Calculated properties

1. reaction Ir(CO)3(NO)(g) → Ir(CO)2(NO)(g) + CO(g): r²SCAN-D4//ωB97X-D3(BJ) (remark: not checked against measurements) dissociation energy at 0 K 1.60 eV
2. reaction Mo(CO)4(PF3)(g) → Mo(CO)3(PF3)(g) + CO(g): ωB97M-V//ωB97X-D3(BJ) (remark: not checked against measurements) dissociation energy at 0 K 1.54 eV
3. gas-phase dissociation SnEt2Cl → SnEtCl + C2H5: ωB97M-V//ωB97X-D3(BJ) (remark: not checked against measurements) dissociation energy at 0 K 1.25 eV
4. gas-phase dissociation InMe2(SH) → InMe(SH) + CH3: PBE0-D3(BJ)//ωB97X-D3(BJ) (remark: not checked against measurements) dissociation energy at 0 K 2.57 eV
5. gas-phase dissociation IrMeCl → IrCl + CH3: r²SCAN-D4//ωB97X-D3(BJ) (remark: not checked against measurements; a ground state's spin is unsure) dissociation energy at 0 K 2.63 eV
6. gas-phase dissociation BF3(SMe2) → BF2(SMe2) + F: ωB97M-V//ωB97X-D3(BJ) (remark: not checked against measurements) dissociation energy at 0 K 7.28 eV
7. the gas-phase dissociation SnH2Br → SnHBr + H: ωB97M-V//ωB97X-D3(BJ) (remark: not checked against measurements) dissociation energy at 0 K 1.61 eV
8. gas-phase atomization of MoBr to Mo + Br: PBE0-D3(BJ)//ωB97X-D3(BJ) (remark: not checked against measurements; includes a large, rough spin-orbit shift) dissociation energy at 0 K 3.20 eV